First-principles data

clean (110)-oriented RuAl surface, surface Ru atom (bonded to H, 6 Al and 4 Ru; level with the adsorbate-free surface's top heavy atom) beside reacted HCOOH (split into CHO2 (on Al and Ru) and H (on Ru)), θ = 1.00 nm⁻²
functional: RPBE ΔSCF on r2SCAN+rVV10 geometries
remark: its lab check passed, but had no case like this; other products may be lower
XPS chemical shift of Ru 3d5/2 from the substrate component: -0.07 eV